formula & symmetry & system & theory & remark & result \\
\hline
In$_4$P$_2$AsSb & #156 & -3% biaxial strain parallel to (0001), zero out-of-plane strain & WC & - & energy relative to the unstrained cell 24.88 meV/atom; mean in-plane stress, positive in tension -4.661 GPa \\
CsRb$_2$NbSe$_3$Te & #8 & +3% uniaxial deformation along [010] & LDA & - & energy relative to the unstrained cell 1.582 meV/atom; uniaxial stress, positive in tension 0.454 GPa \\
YSc$_2$InN$_4$ (yttrium scandium indium nitride) & #123 & (001) in-plane biaxial strain of -1% & LDA & - & energy relative to the unstrained cell 3.483 meV/atom; mean in-plane stress, positive in tension -4.515 GPa \\
ordered Sn$_{0.25}$Si$_{0.75}$ & #156 & (0001) in-plane biaxial strain of +1.5% & GFN1-xTB (tight binding) & - & energy relative to the unstrained cell 4.487 meV/atom; mean in-plane stress, positive in tension 1.999 GPa \\
InGaAl2N4 & R-3m & -1% biaxial strain in the (0001) plane & PET-OMat-S (machine-learned potential) & - & energy relative to the unstrained cell 3.319 meV/atom; mean in-plane stress, positive in tension -5.452 GPa \\
BaSr$_2$CaTe$_4$ (barium strontium calcium telluride) & #10 & +1% biaxial strain parallel to (100), zero out-of-plane strain & r2SCAN & - & energy relative to the unstrained cell 1.858 meV/atom; mean in-plane stress, positive in tension 0.766 GPa \\
Pb3Sn2SeTe4 & I4mm & +2.4% uniaxial strain along [100] & r2SCAN+rVV10 & - & energy relative to the unstrained cell 3.026 meV/atom; uniaxial stress, positive in tension 1.246 GPa \\
InGa$_6$P$_7$ (indium gallium phosphide) & #44 & +2.4% biaxial strain parallel to (001), zero out-of-plane strain & r2SCAN & - & energy relative to the unstrained cell 13.76 meV/atom; mean in-plane stress, positive in tension 4.157 GPa \\
SrZn$_2$O$_3$ (strontium zinc oxide) & #71 & (001) in-plane biaxial strain of -3% & vdW-DF2 & - & energy relative to the unstrained cell 15.68 meV/atom; mean in-plane stress, positive in tension -6.015 GPa \\
AlBN2 & Pmc21 & +0.5% biaxial strain in the (001) plane & PBEsol & - & energy relative to the unstrained cell 0.677 meV/atom; mean in-plane stress, positive in tension 2.792 GPa \\
akimotoite (magnesium metasilicate) & - & strained +2.25% in shear between [11$\bar{2}$0] and [0001] & r2SCAN & - & energy relative to the unstrained cell 1.515 meV/atom; shear stress 2.466 GPa \\
Mg3ZnSe4 & Amm2 & -1% biaxial strain in the (010) plane & CHGNet 0.3.0 (machine-learned potential) & - & energy relative to the unstrained cell 0.586 meV/atom; mean in-plane stress, positive in tension -0.400 GPa \\
Ta2CoAl3 & R-3m & +1% uniaxial strain along [11-20], other dimensions held & EAM (force field) & doubtful: it relaxed to a cell whose proportions differ from the given one's by over 8% & energy relative to the unstrained cell 0.800 meV/atom; uniaxial stress, positive in tension 1.596 GPa \\
β-hafnium molybdate & - & (001) in-plane biaxial strain of +2% & r2SCAN+rVV10 & - & energy relative to the unstrained cell 6.476 meV/atom; mean in-plane stress, positive in tension 3.913 GPa \\
hexagonal zinc(II) sulfide & - & uniaxial strain ∥ [1$\bar{1}$00]: -4.5%, transverse dimensions constant & PET-OMAD-S+D3(BJ) (machine-learned potential) & - & energy relative to the unstrained cell 15.93 meV/atom; uniaxial stress, positive in tension -6.136 GPa \\
BaZnO2 & Cmcm & -1.5% biaxial strain in the (001) plane & PET-OMAD-S (machine-learned potential) & - & energy relative to the unstrained cell 4.961 meV/atom; mean in-plane stress, positive in tension -3.544 GPa \\
Li$_2$TlAlSe$_4$ (lithium thallium aluminum selenide) & #82 & -3% biaxial strain parallel to (001), zero out-of-plane strain & r2SCAN & - & energy relative to the unstrained cell 11.09 meV/atom; mean in-plane stress, positive in tension -2.521 GPa \\
Cu-In-Sn compound Cu$_{10}$InSn & #12 & (010) in-plane biaxial strain of -2.4% & HSE06 & - & energy relative to the unstrained cell 6.147 meV/atom; mean in-plane stress, positive in tension -3.117 GPa \\
wurtzite BeTe & P63mc & +1.5% biaxial strain in the (11-20) plane, other dimensions held & vdW-DF3-opt1 & - & energy relative to the unstrained cell 4.186 meV/atom; mean in-plane stress, positive in tension 2.142 GPa \\
Sn$_3$Ge$_4$C & #156 & uniaxial strain ∥ [0001]: +2%, transverse dimensions constant & HSE03 & - & energy relative to the unstrained cell 4.505 meV/atom; uniaxial stress, positive in tension 2.934 GPa \\
MgGeN2 & P3m1 & -3% uniaxial strain along [0001], other dimensions held & AM05 & - & energy relative to the unstrained cell 9.925 meV/atom; uniaxial stress, positive in tension -8.686 GPa \\
Sb$_3$AlNAs$_3$ & #8 & (001) in-plane biaxial strain of -1.5% & LDA & - & energy relative to the unstrained cell 2.707 meV/atom; mean in-plane stress, positive in tension -1.270 GPa \\
Bi$_2$GeO$_5$ & #36 & (001) in-plane biaxial strain of +2% & PBEsol & - & energy relative to the unstrained cell 6.333 meV/atom; mean in-plane stress, positive in tension 3.381 GPa \\
MgO2 & Pa-3 & -3% biaxial strain in the (001) plane & PET-OMat-S (machine-learned potential) & - & energy relative to the unstrained cell 13.35 meV/atom; mean in-plane stress, positive in tension -7.853 GPa \\